Simulation summary

With vdW-DF-cx, we obtain for Cu3Ag3O2 (#1) (remark: doubtful: it includes the strain energy of another functional's geometry) an alloy formation enthalpy from the P-31m parent compounds Ag3O and Cu3O of 28.02 meV/atom.